First-principles data

compound	symmetry	functional	density [g/cm³]	energy above competing phases [meV/atom]	cohesive energy [eV/atom]	states at Fermi level [per eV per atom]
cubic ZrRuSb	F-43m	r2SCAN+rVV10	8.36	79	5.81	1.31